K2PrCl5 (Pnma) by r2SCAN+rVV10 -> formation energy per atom -2.57 eV per atom
SrLaAl (P-4m2) by DFT (r2SCAN) -> formation energy per atom -0.28 eV per atom
NaCo2Se2 (I4/mmm) by DFT (PBEsol) -> formation energy per atom -0.42 eV per atom
Ag2MgO2 (P-1) by DFT (r2SCAN) -> formation energy per atom -1.24 eV per atom